Simulation summary

the gas-phase reaction Cu(hfac)2 → Cu(CF3C(O)CHCO)(hfac) + CF3, hfac: hexafluoroacetylacetonate by RPBE//PBE0-D3(BJ) (remark: not checked against measurements) -> ΔH_298K of reaction 223.4 kJ mol⁻¹
amorphous In-Ga mixed oxide with a molar In-to-Ga ratio of 1:5, In atom (bonded to 5 O; to 6 O without the defect; 2.52 Å from the defect) at interstitial H (charge -1; as a hydroxyl; nearest metals Ga at 2.4 Å, Ga at 2.4 Å, In at 2.5 Å, In at 2.6 Å and Ga at 3.0 Å) by DFT (r2SCAN) (remark: not checked against measurements; a learned potential made the glass; metals trap two of the electrons, and in HSE06 such forms are almost never as stable as charge +1; without the cell's charged background, about 0.2 eV higher per unit of positive charge; with the core hole its sign may differ) -> In 1s XPS binding energy shift (initial-state approximation) referenced to the mean of all In sites in the defect-free film 0.33 eV, initial-state contribution to the In 1s binding energy shift, referenced to the same atom with no defect present 0.37 eV
scission of surface-bound CH₃CO into surface-bound CH₃ and CO on Ni(111) by harmonic transition-state theory on rev-vdW-DF2 (remark: this method missed its lab check on barriers) -> base-10 logarithm of the forward reaction rate constant in s⁻¹ at 200 °C 3.5, base-10 logarithm of the forward reaction rate constant in s⁻¹ at 300 °C 5.2, base-10 logarithm of the forward reaction rate constant in s⁻¹ at 400 °C 6.5, log10 of the reverse rate constant in s⁻¹ at 300 °C, per site at unit coverages -1.8
elementary step Al(CH₃CH(CH₂)CH₃)(CH₃O)* → CH₃CH(CH₂)CH₃* + Al(CH₃O)* on Al₃Ta(110) with Al termination by optB88-vdW//rev-vdW-DF2 (remark: this method puts whole depositions too far uphill) -> surface reaction energy ΔE, each adsorbate in its own cell 0.87 eV